Calculated properties

TiSi$_3$O$_8$ [P3m1, trigonal] by PBEsol → harmonic mean of the directional hole effective masses 1.473 mₑ
HfSnO4 [P-4m2] by LDA → harmonic mean of the directional hole effective masses 1.706 mₑ